| compound | space group | theory | net magnetic moment μ [μ_B/atom] |
|---|---|---|---|
| monoclinic K3Ce3CdS8 | C2/m, no. 12 | r2SCAN+rVV10 | 0.07 |